## the reaction CH3N(C)CH(O)CHN(C)CH3* → CH3N(C)CHCHO* + CH3NC* on Co(0001)
optB88-vdW//rev-vdW-DF2 results
remark: not checked against measurements
ΔE_rxn (species adsorbed separately): -0.43 eV

## amorphous In-Zn oxide (In:Zn = 1:5), Zn atom (neighbours O at 1.89, 1.91 and 1.94 Å; nearest metal Zn at 2.71 Å; 1.85 Å from the defect) at an O vacancy (charge +2; the missing O was bonded to 4 Zn; nearest metals Zn at 1.9 Å, Zn at 1.9 Å, Zn at 2.1 Å, Zn at 2.3 Å and Zn at 3.4 Å)
LAK ΔSCF on r²SCAN geometries results
remark: not checked against measurements; a learned potential made the glass; includes a lasting rearrangement of the glass; without the cell's charged background, about 0.2 eV higher per unit of positive charge
ΔEB(Zn 2p) with respect to the pristine-film Zn average: 0.82 eV

## amorphous gallium-zinc oxide (2:1 Ga:Zn), 9 non-hydroxyl O atoms (those within 4 Å of the defect) at interstitial H (charge -1; as a hydroxyl; nearest metals Ga at 2.5 Å, Zn at 2.6 Å, Ga at 2.7 Å, Zn at 2.7 Å and Zn at 2.9 Å)
r2SCAN results
remark: not checked against measurements; a learned potential made the glass; metals trap two of the electrons; includes a lasting rearrangement of the glass; without the cell's charged background, about 0.2 eV higher per unit of positive charge
mean O 1s binding energy shift in the initial-state approximation, relative to the same atoms without the defect: -0.23 eV

## SrTiO3–SrZrO3 perovskite superlattice with (001) orientation, 3/1 period, free-standing, monoclinic Pc, apc ≤ bpc
LDA results
remark: not checked against measurements; its symmetry isn't settled; omits the quantum motion that keeps real SrTiO3 non-polar
mean polar off-centring of titanium along the a axis: 0.060 angstrom
b component of the average Ti polar displacement: 0.060 angstrom
site-averaged Ti polar displacement δc: 0.006 angstrom

## interstitial B inside the layer in free-standing monolayer InSe
HSE06 results
remark: the same atoms are lower as another defect; such sites, shapes and spins missed their lab check
total magnetic moment (spin only) in charge state +2: 1 μ_B
separation between the B atom and its closest neighbour, Se, for q = +2: 1.98 angstrom
Bader partial charge on the B atom, cell charge +2: 0.26 e
total magnetic moment (spin only) in charge state +1: 0.0 μ_B
separation between the B atom and its closest neighbour, Se, for q = +1: 2.07 angstrom
Bader partial charge on the B atom, cell charge +1: 0.10 e

## orthorhombic IrSi (iridium silicide) in Pnma, Ir-site Ru (RuIr), Δμi ≤ 0 and vacancy E_f ≥ 0 as the only bounds on the rich limits, no limits from other compounds
RPBE on r²SCAN geometries results
remark: not checked against measurements
Ru impurity formation energy in the Ir-rich limit, referenced to bulk Ru: 0.35 eV
Ru impurity formation energy in the Si-rich limit, referenced to bulk Ru: -0.97 eV

## bare GaAs(110), etch step *GaBr + Br2(g) → *GaBr-Br + Br (on 1 As), where Br is shared with Ga (Br2 splitting its Br-Br bond; once the site has reacted with 1 Br2), 1.35 nm² cell
r²SCAN+rVV10 results
remark: the molecule first splits at other atoms; the saddle covers only a later part of the step; so low a frequency is only rough
TS imaginary frequency (lower bound): 85 cm⁻¹

## fluorinated monoclinic HfO2(-111), with 18.3 F per nm², after adding 3.1 HF per nm², one impact of a neutral 25 eV Ar atom, incident along the normal, aimed at a point 0.1 Å from the highest Hf atom, on a line that passes 0.82 Å from F 1.7 Å above the top and 0.10 Å from Hf at the top, slab at 0 K
r²SCAN molecular dynamics results
remark: the total energy wasn't well conserved; one trajectory, not a mean
residual kinetic energy of the retained atoms when the run ends at 318 fs: 7.18 eV
ΔE_pot at end of run (318 fs): 8.97 eV
heat carried away to the surrounding material via damping during the entire 318 fs simulation: 4.41 eV

## cubic TiC (titanium carbide) in Fm-3m, interstitial Cl (Cl(i)), kick-out configuration with Cl on the C site, in equilibrium with 1 bar HCl and 1 bar H2, provided no compound precipitates
RPBE on rescaled r²SCAN geometries results
remark: not checked against measurements; the lowest interstitial has a host atom off its site, which may take a high barrier to reach
log10 of the equilibrium concentration of dissolved Cl in atoms per host atom at 100 °C: -69.3
log10 of the equilibrium concentration of dissolved Cl in atoms per host atom at 400 °C: -40.2
log10 of the equilibrium concentration of dissolved Cl in atoms per host atom at 800 °C: -26.6

## bare Ru(0001), N atom (in C8H24N4Ta; bonded to 2 C and Ta, and to Ru of the surface; N-C 1.46 to 1.47 Å, N-Ta 2.08 Å, N-surface Ru 2.25 Å) of reacted Ta(NMe2)5 (split into C8H24N4Ta (on Ru) and C2H6N (on Ru)), coverage 0.99 per nm²
RPBE ΔSCF on r²SCAN+rVV10 geometries results
remark: not checked against measurements; other products may be lower
core-level N 1s binding-energy shift (relative to N bonded to 2 C and Ta in gaseous Ta(NMe2)5, a mean over 5 such atoms, after adding the adsorbate-free surface's work function): 0.98 eV

## bare m-ZrO2(-111), band of the antisymmetric C-H stretch of CH3 bonded to N (the lower in wavenumber of 2 such; one mode per cell) at the reacting site after the step SiMe3(NMe2) → SiMe3* + NMe2*, cell covering 1.3 square nanometres
r²SCAN+rVV10 results
remark: not checked against measurements; the product may have lower forms
infrared intensity per cell for polarization perpendicular to the surface: 13 km/mol

## Bi_3 on fully CH3-terminated Si(111) (one CH3 on each top Si atom), most stable structure located, not reacted with the substrate
PBEsol results
remark: the same calculation in r2SCAN+rVV10 missed its lab check
average adatom–adatom binding energy per atom of the cluster, isolated-adatom reference (positive = attractive): 1.83 eV
energy required to detach a single atom from the cluster onto the bare surface as an isolated adatom: 2.46 eV
energy released per atom on forming the adsorbed cluster from free gas-phase atoms (positive if exothermic): 1.89 eV

## an adlayer of acac on Ir(100), 1.19 nm² cell, acac: acetylacetonate
r²SCAN+rVV10//rev-vdW-DF2 results
remark: not checked against measurements
adsorbate formation energy, averaged over all adsorbates at 0.8/nm², with respect to CH4(g), H2O(g) and H2(g): 3.88 eV
adsorbate formation energy, averaged over all adsorbates at 1.7/nm², with respect to CH4(g), H2O(g) and H2(g): 3.74 eV
adsorbate formation energy, averaged over all adsorbates at 2.5/nm², with respect to CH4(g), H2O(g) and H2(g): 4.25 eV
adsorbate formation energy, averaged over all adsorbates at 3.4/nm², with respect to CH4(g), H2O(g) and H2(g): 4.59 eV
adsorbate formation energy, averaged over all adsorbates at 5.0/nm², with respect to CH4(g), H2O(g) and H2(g): 5.57 eV

## amorphous InGaZnO_x (In/Ga/Zn molar ratio 3/1/1), In atom (bonded to 5 O; to 6 O without the defect; 2.28 Å from the defect) at an O vacancy with one H 2.8 Å away (charge -1; as H on metal; the missing O was bonded to 3 In; the metals nearest to the vacant site are In at 1.6 Å, In at 1.8 Å, In at 2.3 Å, In at 3.2 Å and Ga at 3.6 Å)
r2SCAN results
remark: such values missed their lab check, which had only other elements; a learned potential made the glass; it may ionize in a larger cell; metals trap two of the electrons, and in HSE06 such forms are almost never as stable as charge +1
¹¹⁵In NQCC (C_Q): -366 MHz
electric field gradient asymmetry parameter: 0.78

## tetragonal HfSiO4 in I41/amd, complex formed by Hf-site Ti and Si-site Al (TiHf–AlSi), charge +1, spin 1, about C1 symmetry, nucleus: O with 1 Al at 1.80 Å and 2 Hf at 2.20 to 2.36 Å, with the most spin
r²SCAN on HSE06 geometries results
remark: in a test radical the isotropic part was over 25% off the all-electron value
isotropic ¹⁷O hyperfine constant A_iso: -40.7 MHz
anisotropic ¹⁷O hyperfine coupling constant b (A∥ = a + 2b): -51.6 MHz

## Ge(001) 2×1 surface without co-adsorbates, reaction SnH2* → Sn* + H2(g) (elimination from an adsorbed fragment; the group's H leaves with one of its own H atoms) bridging the two atoms of one dimer (Ge and Ge), cell cross-section 2.56 nm² parallel to the surface
transition-state theory on HSE06-D3(BJ)//r²SCAN+rVV10 results
remark: not checked against measurements; the surface rearranged as it relaxed
base-10 logarithm of the rate constant (s⁻¹) at 300 °C, with the start of the path as the reference state: 5.3
base-10 logarithm of the rate constant (s⁻¹) at 400 °C, with the start of the path as the reference state: 6.5
base-10 logarithm of the rate constant (s⁻¹) at 500 °C, with the start of the path as the reference state: 7.3